At the PET-OMAD-S (machine-learned potential) level, PtAgPb (#74) (remark: doubtful: it relaxed to a cell whose proportions differ from the given one's by over 8%) shows a shear modulus (Hill average) of 21.80 GPa, a Young's modulus (Hill average) of 60.75 GPa, a Poisson's ratio (Hill average) of 0.393, a longitudinal speed of sound in a polycrystal of 2.940 km/s, a transverse speed of sound in a polycrystal of 1.234 km/s and an elastic Debye temperature of 153.8 K. At the PBEsol level, MgZnO2 (#156) (-1.5% strain applied along the [11-20] axis) (remark: without LO-TO splitting) shows a highest zone-center phonon frequency of 543 cm⁻¹. According to PBE0, cubic GeTe (Fm-3m) has a calculated band gap of 0.84 eV. In the lab, GeTe (R3m) shows an optical gap of 0.8 eV (crystalline, approximate absorption edge, probably Burstein-shifted above the true gap). At the PBEsol level, ZrNbMo2N4 (#10) (+1.5% (001) biaxial strain) shows a volume of 10.7 Å³ per atom. At the PBEsol level, NiCu7 (#225) (-1% (001) biaxial strain) shows a density of states within about 0.2 eV of the Fermi level of 0.322 states/eV per atom, an energy relative to the unstrained cell of 1.226 meV/atom and a mean in-plane stress, positive in tension of -1.708 GPa. According to r2SCAN, KLaHf2Se6 (#123) has a formation energy of -1.58 eV per atom. At the HSE06 level, a sheet of ScSbSe3 (remark: doubtful) shows an electron affinity of 3.69 eV. At the r2SCAN level, cubic NbC shows a density of states within about 0.2 eV of the Fermi level of 0.345 states/eV per atom and a mean Fermi velocity of 8.576 10⁵ m/s. At the PET-OMat-S (machine-learned potential) level, Zr2TiC (#194) (+0.8% (0001) biaxial strain) shows a volume of 17.7 Å³ per atom. At the r2SCAN level, ThSi (#194) (from an initial WZ structure) shows a calculated band gap of 0.00 eV. At the PBE level, HfGeO4 (I41/a) shows a calculated band gap of 4.28 eV. According to PBE, fergusonite LuTaO4 (#15) (-1% (010) biaxial strain) has a lattice constant a of 6.870 Å, a lattice constant b of 10.97 Å, a lattice constant c of 4.999 Å, a density of 9.821 g/cm³, a mean distance to the nearest neighbour of 1.961 Å and a shortest distance from Lu to its first shell of neighbours of 2.225 Å. Measurements on unstrained LuTaO4 (phase not stated) find a density of 9.75 g/cm³. According to r2SCAN, GePbCSn (#160) has a density of states within about 0.2 eV of the Fermi level of 0.270 states/eV per atom. At the PET-OMAD-S (machine-learned potential) level, LiBe2SiGe (P4/nmm) shows a formation energy of 0.01 eV per atom. According to GFN1-xTB (tight binding), ZrTi3O8 (#8) (-2% (100) biaxial strain) has an energy relative to the unstrained cell of 6.121 meV/atom and a mean in-plane stress, positive in tension of -4.390 GPa. According to BLYP, Sr2TiNbO6 (#87) has a formation energy of -3.14 eV per atom. At the WC level, Ru2FePb (Fm-3m) shows a net magnetic moment of 1.05 μB per atom. According to PBE+D3(BJ), SnTeSeO8 (#156) (using the SnMoTeO8 cell parameters) has a calculated smallest direct gap of 0.738 eV. According to r2SCAN, Sn2GeSi (#160) has a formation energy of 0.20 eV per atom. According to PBE, Co3NiSi8 (#166) (+1% (10-10) biaxial strain) has a density of states within about 0.4 eV of the Fermi level of 0.284 states/eV per atom, an energy relative to the unstrained cell of 2.190 meV/atom and a mean in-plane stress, positive in tension of 2.708 GPa. At the AM05 level, Co4InTl (#187) (external pressure of 2 GPa) shows a density of states within about 0.2 eV of the Fermi level of 1.793 states/eV per atom, a spin polarisation near the Fermi level of -67.45 % and a largest spin moment on one atom of 1.338 μB. At the PBE0@PBE level, BaSrCaMgSi2O8 (#156) (ε = +3% along [0001], all other strain components zero) shows a calculated smallest direct gap of 7.016 eV. At the PW91 level, Ta (Im-3m) (remark: doubtful: it includes the strain energy of another functional's geometry) shows an energy relative to the P42/mnm structure of -6.01 meV/atom. According to PBE, PbCaFeNbO6 (#216) (remark: not the ground state) has a density of 6.396 g/cm³, a mean distance to the nearest neighbour of 2.157 Å, a lattice constant a of 7.995 Å and a mean distance from the Pb site to its 12 nearest neighbours of 2.827 Å.